compound  symmetry  method  average electron effective mass [m_0]
C28H14O6  P21/c  LDA  2.55
Bi3SbSTe5  R3m  vdW-DF  0.19